At the DFT-r2SCAN level, Se substituting for C in TiMo3C2N2 (space group P-3m1) (1 in 8) shows a near-Fermi-level density of states (DOS, window half-width ≈ 0.4 eV) of 0.343 states/eV per atom. According to DFT-PBE, a sheet of Y2C2IBr has a mixing energy relative to isostructural YCBr and YCI sheets of 0.270 meV/atom. At the RPBE level, Ruddlesden–Popper Nb2SrLi2O7 (space group Cmcm, no. 63) (remark: doubtful: it includes the strain energy of another functional's geometry) shows a ΔH_f of -2.53 eV/atom. According to DFT-PBE, the (110) surface of MoCrB2 (space group I41md) (5.4 Å film) (remark: doubtful) has an E_surf of 2.84 J/m².